First-principles data

* pentaniobium trisilicide (Nb5Si3) [Fmmm], Si-site Pd (Pd_Si) (9-fold site), 1 in 12: DFT-r2SCAN lattice parameter a 9.347 Å, lattice parameter b 9.322 Å, lattice parameter c 11.93 Å, average of the 9 shortest interatomic distances from the doping site 2.652 Å, volume change per atom 0.906 %
* intermetallic IrCo5Ni [Cm]: SOGGA magnetic moment per atom 1.29 μB per atom
* Mo3SiGe5 [C2]: MACE-MPA-0 (machine-learned potential) bulk modulus B 186 GPa
* Ga4AlPSb4 [Imm2], (100) surface, 6.4 Å film: DFT-HSE06 theoretical lowest direct band-gap energy E_dir 0.668 eV
* intermetallic Nb2W8Mo [C2/m]: PET-MAD-S 1.6 (machine-learned potential) (remark: without LO-TO splitting) highest phonon wavenumber at q = 0 (without LO–TO splitting) 229 cm-1
* ordered HfS1.6Se0.4, neutral Hf vacancy defect (v_Hf) (next to 4 S and 2 Se) in a sheet, 30-atom cell: DFT-r2SCAN (remark: doubtful: the cell, or its vacuum, may be too small for this result) separation of the outermost nuclei along the surface normal 3.592 Å, average outward movement of the atoms coordinating the defect site 0.113 Å, largest host-atom relaxation distance 0.689 Å
* potassium gold antimonide (K2AuSb) [Cmcm]: DFT-HSE06 theoretical widest gap in the density of states around EF 1.454 eV, theoretical highest occupied to lowest unoccupied eigenvalue gap 1.454 eV
* magnesium scandium boride (MgSc2B6) [P6/mmm], (10-10)-oriented surface, 9.3 Å film: WC WF 3.52 eV
* scandium copper selenide (ScCuSe2) [P3m1]: HISS theoretical energy gap 2.08 eV
* TaW3SSe7 [Cm], neutral Se vacancy defect (v_Se) (site 2 of 7), 24-atom cell: DFT (LDA) (remark: doubtful: the cells may differ in a second way, such as a distortion that only some of them made, so their differences needn't come from the stated change) DOS within ~0.4 eV of EF 0.160 states/eV per atom
* intermetallic CaYIr [F-43m], (110)-oriented surface, 21.4 Å film: vdW-DF-cx WF 2.34 eV
* ordered YCuGe0.5Sn0.5 [P3m1], neutral Cu vacancy defect (v_Cu) (7-fold site), 24-atom cell: DFT-r2SCAN DOS within ~0.4 eV of EF 0.234 states/eV per atom